[HSE06 on r²SCAN geometries] amorphous In-Ga oxide (In:Ga = 1:5), O atom (neighbours Ga at 1.83 Å (which has 4 O), Ga at 1.87 Å (3 O), Ga at 1.95 Å (5 O); 3.24 Å from the defect) at an O vacancy holding one H (charge 0; as H on metal; the missing O was bonded to 3 Ga; nearest metals Ga at 1.9 Å, Ga at 1.9 Å, Ga at 2.5 Å, Ga at 3.3 Å and Ga at 3.5 Å) (remark: a learned potential made the glass; this form is never the stable one in HSE06): s-like net spin within the atom's PAW radius = 0.006 electrons, l = 1 projected spin population in the atom's PAW augmentation sphere = 0.040 electrons
[rev-vdW-DF2] otherwise H-passivated Si(001)-(2×1) surface, band of the symmetric Si-H stretch of SiH3 bonded to Si (one mode per cell) at the reacting site after the step Si2H6(g) → Si2H5* + H* (at the two atoms of one dimer (bare Si and bare Ge)), 2.4 nm² surface cell (remark: not checked against measurements; the product may have lower forms): integrated IR absorption intensity per cell, polarised along the surface normal = 0.2 km/mol
[RPBE//rev-vdW-DF2] reaction Al(MeCp)(CH3)* → Al(MeCp)* + CH3* on Al-terminated D023-ZrAl3(110) (remark: this method puts whole depositions too far uphill): energy of reaction with all species adsorbed separately = -0.31 eV
[r²SCAN+rVV10] clean W(110), reaction Et* → CH2=CH2* + H* (ligand's decomposition on a metal; following C2H6 → Et* + H), 1.13 nm² supercell: TS bond length of the C–H bond that is cleaved = 1.52 Å, lower bound on the imaginary frequency of the transition state = 1009 cm^-1
[PBEsol] Si3N4 (amorphous, surface NH2: 4.3 nm⁻², surface NH: 4.3 nm⁻²), band of the scissor of NH2 bonded to Si (4 modes per cell) at the reacting site before the step N-H* + HfCl4 → N-HfCl3* + HCl, 1.2 nm² surface cell (remark: not checked against measurements; one small patch, and a learned potential made the glass): integrated IR absorption intensity per cell, polarised along the surface normal = 91 km/mol
[r²SCAN+rVV10//rev-vdW-DF2] SiH3F(a) → SiH3(a) + F(a) on the Ir(100) facet (remark: the same calculation in rev-vdW-DF2 missed its lab check; it probably has a faster way to split; only an estimate, as no saddle converged; a reactant or product has no intact minimum): E_TS − E(gas-phase reactant) = -0.18 eV
[r²SCAN+rVV10] 4-layer GaS stack in AbbA BccB CaaC BccB stacking order, sites labeled bottom to top, uppercase for anions and lowercase for cations: interlayer spacing between layers 1 and 2 from the bottom (nearest atomic planes) = 3.187 Å, interlayer spacing between layers 2 and 3 from the bottom (nearest atomic planes) = 3.181 Å, interlayer spacing between layers 3 and 4 from the bottom (nearest atomic planes) = 3.187 Å
[r²SCAN on HSE06 geometries] α-alumina, ruthenium interstitial, charge +3, spin 1/2, about C1 symmetry, nucleus: O with 4 Al at 1.88 to 2.17 Å and 1 Ru at 2.05 Å, 2.05 Å from the atom with the most spin (remark: in a test radical the isotropic part was over 25% off the all-electron value): isotropic ¹⁷O HFCC = -3.27 MHz, uniaxial hyperfine constant b of the oxygen-17 nucleus (A∥ = a + 2b) = -4.97 MHz
[DD-PBE0] interstitial O in amorphous InGaZnO4, at a site where it rests at charge 0 as a peroxide ion, with O bonded to Ga at 2.00 Å, Zn at 2.28 Å, and O bonded to Ga at 1.93 Å, Zn at 2.14 Å, In at 2.43 Å (remark: a learned potential made the glass; not checked against measurements, and a related check on crystals missed; one site in one model): (0/2-) level's depth below the conduction band minimum = 1.40 eV
[r2SCAN] a-GaZnO (Ga:Zn = 2:1), O atom (bonded to 3 Ga; 3.05 Å from the defect) at interstitial H (charge -1; as a hydroxyl; nearest metals Ga at 2.4 Å, Ga at 2.5 Å, Ga at 2.6 Å, Ga at 2.8 Å and Zn at 3.0 Å) (remark: such values missed their lab check; a learned potential made the glass; metals trap two of the electrons; includes a lasting rearrangement of the glass): ¹⁷O C_Q = 5.99 MHz, quadrupolar asymmetry parameter η_Q = 0.34
[rev-vdW-DF2] AlH(CH3)2 adsorbed on Al-terminated RuAl(100) precovered with 11.2 CO per nm², 1.07 nm² cell (remark: this method missed its lab check on clean surfaces; an adsorbed state may be short-lived; it binds differently on the clean surface): change in adsorption energy relative to the clean surface (positive = weaker binding) = 1.70 eV
[r²SCAN+rVV10] a free-standing (100) film of 6 cation layers cut from polar orthorhombic (Pca21) ZrO2, polar axis c, 1×2 cell, bare, doped with 1 Mg for Zr and 1 O vacancy per 51 Å² cell, dopants in the middle layers (remark: not checked against measurements; the doped film is only metastable): average effective coordination number (ECN) of magnesium atoms = 4.8, average nearest-neighbor bond length of Mg = 2.052 Å, mean QTAIM charge of Mg = 1.70 e, minimum Mg–oxygen vacancy separation = 2.37 Å, average change in the vectors between bonded atoms far from any dopant = 0.09 Å